Calculated properties

## tetragonal SnTiSrBaO<sub>6</sub> in I-4, no. 82
r2SCAN results
remark: doubtful
orientationally averaged effective hole mass (harmonic average): 1.186 mₑ